DFT results

## amorphous Al2O3–crystalline Ti3MoN4 interface
DFT-r2SCAN results
remark: a learned potential made the glass; this method failed its lab check
effective work function: 3.516 eV

## amorphous Al2O3–crystalline NbVN2 interface
DFT-r2SCAN results
remark: a learned potential made the glass; this method failed its lab check
effective work function: 3.533 eV

## amorphous HfO2–Lu3Y interface
DFT-r2SCAN results
remark: a learned potential made the glass; this method failed a lab check: effective work function on HfO₂
effective work function: 3.378 eV

## crystalline Rh3Hf on amorphous Al2O3 with 7 O/nm² between them
DFT-r2SCAN results
remark: a learned potential made the glass; this method failed its lab check
effective work function: 5.387 eV

## amorphous ZrO2–Ti3Tl interface
DFT-r2SCAN results
remark: a learned potential made the glass; this method failed a lab check: effective work function on HfO₂
effective work function: 3.774 eV

## crystalline Ti3WC4 on amorphous HfO2 with 4.5 O/nm² between them
DFT-r2SCAN results
remark: a learned potential made the glass; this method failed its lab check
effective work function: 3.846 eV

## Ni3Cr on amorphous HfO2
DFT-r2SCAN results
remark: a learned potential made the glass; this method failed a lab check: effective work function on HfO₂
effective work function: 4.265 eV

## amorphous HfO2–Be3Sn interface
DFT-r2SCAN results
remark: a learned potential made the glass; this method failed a lab check: effective work function on HfO₂
effective work function: 3.458 eV

## amorphous Al2O3–crystalline W3AlC4 interface, with 2 interfacial O atoms per nm²
DFT-r2SCAN results
remark: a learned potential made the glass; this method failed its lab check
effective work function: 4.501 eV

## crystalline NbN on amorphous HfO2 with 2 O/nm² between them
DFT-r2SCAN results
remark: a learned potential made the glass; this method failed its lab check
effective work function: 4.453 eV

## crystalline Mo3Nb on amorphous Al2O3 with 2 O/nm² between them
DFT-r2SCAN results
remark: a learned potential made the glass; this method failed its lab check
effective work function: 4.070 eV

## amorphous HfSiO4–crystalline CuNb interface, with 4.5 interfacial O atoms per nm²
DFT-r2SCAN results
remark: a learned potential made the glass; this method failed its lab check
effective work function: 4.614 eV

## crystalline Ir on amorphous HfO2 with 4.5 O/nm² between them
DFT-r2SCAN results
remark: a learned potential made the glass; this method failed its lab check
effective work function: 5.741 eV

## amorphous ZrO2–largely disordered Al3Lu interface, with 4.5 interfacial O atoms per nm²
DFT-r2SCAN results
remark: a learned potential made the glass; this method failed its lab check
effective work function: 3.695 eV

## amorphous Al2O3–RhTa interface
DFT-r2SCAN results
remark: a learned potential made the glass; this method failed a lab check: effective work function on HfO₂
effective work function: 4.008 eV

## amorphous HfSiO4–largely disordered Mg interface, with 4.5 interfacial O atoms per nm²
DFT-r2SCAN results
remark: a learned potential made the glass; this method failed its lab check
effective work function: 3.664 eV